Computed values

the study of doping limits (r2SCAN+rVV10, against HSE06's band edges) run on gamma-InSe (R3m) finished: p-type doping limit above the valence-band top = -0.38 eV, n-type doping limit below the conduction-band bottom = -0.69 eV